Sn₂Pb₂Se₂TeS (space group P4/mmm, tetragonal), 1/1 superlattice / DFT (PBEsol) / formation enthalpy: -0.42 eV per atom
NbTaNa₂O₆ (space group R3, rhombohedral) / MACE-MPA-0 (machine-learned potential) / formation enthalpy: -2.70 eV per atom
LaRhAs (space group I41md) / DFT (PBEsol) / formation enthalpy: -1.14 eV per atom
InAlCd₂Cu₂Mn₂ (space group P4mm, tetragonal), 1/1 superlattice / r2SCAN meta-GGA (remark: doubtful: it includes the strain energy of another functional's geometry) / formation enthalpy: -0.01 eV per atom
MoWSe₂S₂ (space group P6̄m2, hexagonal), 2/2 superlattice / DFT-LDA / formation enthalpy: -0.88 eV per atom
AlMgAg₄Sc₂ (space group P4/nmm, tetragonal), 2/2 superlattice / DFT (PBEsol) / formation enthalpy: -0.34 eV per atom
Ag₂La (space group P6/mmm, hexagonal) / r2SCAN+D3(BJ) / formation enthalpy: -0.27 eV per atom
NiSi2 (space group Fm-3m) / PET-OMat-S (machine-learned potential) / formation enthalpy: -0.35 eV per atom; vs lab value: formation enthalpy = -87 kJ/mol
AlInScN₃ (space group Imm2, orthorhombic) / WC (remark: doubtful: it includes the strain energy of another functional's geometry) / formation enthalpy: -1.16 eV per atom
PtSTe (space group P3m1, trigonal) / rSCAN (remark: doubtful: it includes the strain energy of another functional's geometry) / formation enthalpy: -0.35 eV per atom
LaThAg4 (space group P6/mmm), 1 + 1 superlattice / DFT (PBEsol) / formation enthalpy: -0.21 eV per atom
Mo2NiAg (space group Pmm2) / DFT (PBEsol) (remark: doubtful: it includes the strain energy of another functional's geometry) / formation enthalpy: 0.33 eV per atom
BiFeO3 (space group R3c) / DFT (PBEsol) (remark: not the ground state) / formation enthalpy: -1.26 eV per atom
SrPbPI, sheet / r2SCAN+rVV10 (remark: doubtful: it includes the strain energy of another functional's geometry) / formation enthalpy: -1.09 eV per atom
Li₃PSe₂S₂ (space group P4̄2m, tetragonal), 2/2 superlattice / WC (remark: doubtful: it includes the strain energy of another functional's geometry) / formation enthalpy: -0.84 eV per atom
InAlB₂Sb₄ (space group P4̄m2, tetragonal), 1/1 superlattice / RPBE (remark: doubtful: it includes the strain energy of another functional's geometry) / formation enthalpy: 0.35 eV per atom
SnGeTeSe (space group Cm, monoclinic), 2/2 superlattice / DFT-LDA / formation enthalpy: -0.28 eV per atom
InLi₂As (space group P4/mmm, tetragonal) / PET-OMAD-S (machine-learned potential) / formation enthalpy: -0.38 eV per atom
InScO₃ (space group P3̄m1, trigonal), 2/2 superlattice / MACE-MPA-0 (machine-learned potential) / formation enthalpy: -2.55 eV per atom
NbTaN₂ (space group P6̄m2, hexagonal) / DFT (PBE) / formation enthalpy: -1.16 eV per atom
NbTaCN (space group P3m1, trigonal), 4/4 superlattice / r2SCAN meta-GGA (remark: doubtful: it includes the strain energy of another functional's geometry) / formation enthalpy: -0.95 eV per atom
Ni₂BaAsP (space group Cmme, orthorhombic), 2/2 superlattice / WC (remark: doubtful: it includes the strain energy of another functional's geometry) / formation enthalpy: -0.74 eV per atom
GaTlSeTe, isolated sheet / r2SCAN+D3(BJ) (remark: doubtful: it includes the strain energy of another functional's geometry) / formation enthalpy: -0.25 eV per atom
SnTiLaNaO₆ (space group P4mm, tetragonal), 1/1 superlattice / DFT (PBE) (remark: doubtful: it includes the strain energy of another functional's geometry) / formation enthalpy: -2.53 eV per atom
LaYAl2O6 (space group R-3), 2 + 2 superlattice / SevenNet-0 (machine-learned potential) / formation enthalpy: -3.32 eV per atom
CuAgPdSn (space group Pm), 1 + 1 superlattice / PET-OMat-S (machine-learned potential) / formation enthalpy: -0.17 eV per atom
GaY₃C (space group Pm3̄m, cubic) / SevenNet-l3i5 (machine-learned potential) / formation enthalpy: -0.52 eV per atom
PbSnSi₂CGe₃ (space group Pm, monoclinic), 2/2 superlattice / MACE-MPA-0 (machine-learned potential) / formation enthalpy: 0.30 eV per atom
In2MgZnSi2N6 (space group P1), 1 + 1 superlattice / DFT (PBE) (remark: doubtful: it includes the strain energy of another functional's geometry) / formation enthalpy: -0.58 eV per atom
B2 MgLi (space group Pm3̄m, cubic) / r2SCAN meta-GGA / formation enthalpy: -0.05 eV per atom
Sn₄CuAu₃ (space group P2/m, monoclinic) / r2SCAN+rVV10 (remark: doubtful: it includes the strain energy of another functional's geometry) / formation enthalpy: -0.11 eV per atom
TaNbMo2S8 (space group Pm), 1 + 1 superlattice / DFT-LDA (remark: doubtful: it includes the strain energy of another functional's geometry) / formation enthalpy: -1.25 eV per atom